According to rMS-RPBEl, Pd3CuAg2O6 (P2/m) has a volume per atom of 13 Å3/atom.
According to HSE, rhombohedral MgIn₂SnO₆ (R3, no. 146) (-0.5% axial strain in the [11̄00] direction) has a calculated Eg^dir of 3.523 eV.